Formula & Method & Remark & Hopping barrier along the easiest diffusion direction [eV] & E$_{a}$ for exchange with a surface atom [eV] \\
\hline
a single Mo adatom on Cu(100) with Ti in a quarter of its top layer & DFT (PBEsol) & not checked against measurements; the search for paths was incomplete; the adatom is metastable, as it's lower once it enters or rearranges the surface; a saddle lies slightly off the traced path; the added element's arrangement is assumed & 0.691 & 0.194 \\